{"formula": "Cs5CuNi2Al2O10", "sg": "P1", "xc": "r2SCAN+U", "remark": "the magnetic order is undecided", "magnetic moment per atom [μB per atom]": 0.00}
{"formula": "Mg2Fe3GeSi2N8", "sg": "P-4", "xc": "r2SCAN", "remark": "the magnetic order is undecided", "magnetic moment per atom [μB per atom]": 0.25}
{"formula": "ordered CdSe0.5S0.5", "sg": "I-42d, tetragonal", "xc": "r2SCAN", "magnetic moment per atom [μB per atom]": 0.00}
{"formula": "fcc scandium dihydride", "xc": "r2SCAN", "magnetic moment per atom [μB per atom]": 0.00}
{"formula": "Tl4Zr3Se8", "sg": "R-3m, rhombohedral", "xc": "r2SCAN+rVV10", "magnetic moment per atom [μB per atom]": 0.00}
{"formula": "CsRb5BaSi8O20", "sg": "Pc, monoclinic", "xc": "r2SCAN", "magnetic moment per atom [μB per atom]": 0.00}
{"formula": "TaW4SiB2", "sg": "I4/mcm", "xc": "r2SCAN", "magnetic moment per atom [μB per atom]": 0.00}
{"formula": "Tl2TiW2Se6", "sg": "P-62m, hexagonal", "xc": "r2SCAN+rVV10", "magnetic moment per atom [μB per atom]": 0.00}